Computed values

1. NaAgCdPbO₄ [I4̄]: hybrid DFT (HSE06) energy of mixing from Ag2CdPbO4 and Na2CdPbO4 in the I-42m structure -5.431 meV/atom